Simulation summary

When a freestanding (211)-oriented antipolar Pbca ZrO2 thin film with a thickness of 5 cation layers (indexed in a 10.1 × 5.3 × 5.1 Å basis, double-sided replacement of oxygen with NH, 4 per side per 91 Å² cell) is calculated with r2SCAN+rVV10 (remark: not checked against measurements), the cation sublattice layer spacing L1–L2 (L1 at the surface, both faces averaged) is 2.950 Å and the cation sublattice layer spacing L2–L3 (L1 at the surface, both faces averaged) is 2.965 Å.
When a free-standing fluorite (Fm-3m) CeO2(111) slab with 5 cation layers (each surface carrying 3 added HF per 51 Å²) is calculated with r2SCAN+rVV10 (remark: not checked against measurements), the cation sublattice layer spacing L1–L2 (L1 at the surface, both faces averaged) is 3.139 Å and the cation sublattice layer spacing L2–L3 (L1 at the surface, both faces averaged) is 3.135 Å.